Compound; Space group; Method; Result
Pd2Cu13; P-1; DFT (r2SCAN); "Pd 4d orbital occupancy per atom 9.5; DOS-weighted average of E − EF over occupied Pd 4d states -3.17 eV; Cu 3d orbital occupancy per atom 9.8; DOS-weighted average of E − EF over occupied Cu 3d states -2.87 eV"
CrGeSe3; R-3; r2SCAN+rVV10; "Cr 3d orbital occupancy per atom 4.7; occupied Cr 3d band centre relative to the VBM -1.84 eV; Ge 4s orbital occupancy per atom 1.3; occupied Ge 4s band centre relative to the VBM -9.12 eV; Ge 4p orbital occupancy per atom 2.4; Se 4p orbital occupancy per atom 4.4"